According to PET-OMat-S (machine-learned potential), Ni substituting for Co in Mo2IrCo (space group P4/mmm) (1 in 8) has an energy of substitution of 0.0 eV. According to PBEsol, beryllium substituting for magnesium (Be(Mg)) in ordered Rb0.5Na0.5MgBi (space group P4mm, No. 99) (1/8 substitution) has an energy of substitution of 1.6 eV. According to HSE06, cadmium substituting for copper (Cd(Cu)) in Cu2Cr3TaS8 (space group P2/m, No. 10) (1/4 substitution) (remark: not the ground state) has an energy of substitution of -0.2 eV. According to LDA, sulfur substituting for nitrogen (S(N)) (next to 3 Sc and 3 Ti) in Sc2Ti2N3 (space group P-1, No. 2) (1/15 substitution) (remark: doubtful: it includes the strain energy of another functional's geometry) has an energy of substitution of 2.2 eV. At the MACE-MPA-0+D3(BJ) (machine-learned potential) level, antimony substituting for tellurium (Sb(Te)) (site 3 of 8) in ordered Cd0.125Hg0.875Te (space group Cm, No. 8) (1/24 substitution) shows an energy of substitution of 0.7 eV. According to MACE-MPA-0 (machine-learned potential), Mo substituting for V in VNi2Ga (space group Fm-3m) (1 in 8) has an energy of substitution of 0.9 eV. According to HSE06, K substituting for Cs (14-fold site) in Cs3PtH5 (space group P4/mbm) (1 in 12) has an energy of substitution of 0.2 eV. According to PBEsol, carbon substituting for germanium (C(Ge)) (next to 2 Ge and 2 Si) in ordered Si0.5Ge0.5 (space group P-4m2, No. 115) (1/32 substitution) has an energy of substitution of 1.6 eV. At the HSE06 level, tin substituting for vanadium (Sn(V)) (site 2 of 2) in HfV2MoO10 (space group Pmn21, No. 31) (1/4 substitution) shows an energy of substitution of 6.6 eV. At the r²SCAN+rVV10 level, sodium substituting for lithium (Na(Li)) in Li2NbVSe4 (space group P-6m2, No. 187) (1/8 substitution) shows an energy of substitution of 0.4 eV. According to rMS-RPBEl, P substituting for C (site 2 of 2) in Si8C7Ge (space group F-43m) (1 in 28) (remark: doubtful: it includes the strain energy of another functional's geometry) has an energy of substitution of 0.6 eV. According to r²SCAN+D3(BJ), Ti substituting for Bi (site 2 of 2) in monoclinic BaBiO3 (space group C2/m) (1 in 6) has an energy of substitution of -6.2 eV. At the HSE06 level, cadmium substituting for copper (Cd(Cu)) in copper aluminum selenide (CuAlSe2) (space group P42/m, No. 84) (1/8 substitution) shows an energy of substitution of 0.8 eV. According to LDA, Zn substituting for Ni (next to 4 Al and 8 Ni) in Ni5Al3 (space group Cmmm) (1 in 20) (remark: doubtful: it includes the strain energy of another functional's geometry) has an energy of substitution of 0.2 eV. At the BLYP level, niobium substituting for zirconium (Nb(Zr)) in YZr2Zn9 (space group C2/m, No. 12) (1/6 substitution) (remark: doubtful: it includes the strain energy of another functional's geometry) shows an energy of substitution of 0.6 eV. According to HSE06, S substituting for P (site 2 of 2) in Hg2Ge2P3As (space group C2) (1 in 12) (remark: doubtful) has an energy of substitution of 0.4 eV. At the HSE06 level, Sn substituting for Sb (next to 4 In) in In5AlP3Sb3 (space group Cm) (1 in 9) (remark: doubtful: it includes the strain energy of another functional's geometry) shows an energy of substitution of 1.2 eV. According to r2SCAN, iron substituting for cobalt (Fe(Co)) in CoAl5 (space group I4/mcm, No. 140) (1/4 substitution) has an energy of substitution of 0.8 eV. According to N12, silicon substituting for nitrogen (Si(N)) (6-fold site) in LaTaN2O (space group Fmm2, No. 42) (1/16 substitution) (remark: doubtful: it includes the strain energy of another functional's geometry) has an energy of substitution of 5.5 eV. According to PBEsol, tantalum substituting for cobalt (Ta(Co)) in Co3Si (space group P63/mmc, No. 194) (1/18 substitution) has an energy of substitution of 0.1 eV. According to r²SCAN+rVV10, mercury substituting for indium (Hg(In)) in indium(II) sulfide (InS) (space group Pnnm, No. 58) (1/16 substitution) has an energy of substitution of 1.8 eV. According to r2SCAN, sodium substituting for silicon (Na(Si)) in Nb3Si2 (space group P4/mbm, No. 127) (1/12 substitution) has an energy of substitution of 4.5 eV. According to PBEsol, copper substituting for zinc (Cu(Zn)) (site 1 of 2) in ordered Cd0.2Zn0.8O (space group I-4m2, No. 119) (1/20 substitution) has an energy of substitution of 2.6 eV. At the PBEsol level, zinc substituting for aluminum (Zn(Al)) in LiHfPtAl (space group F-43m, No. 216) (1/8 substitution) shows an energy of substitution of 1.2 eV.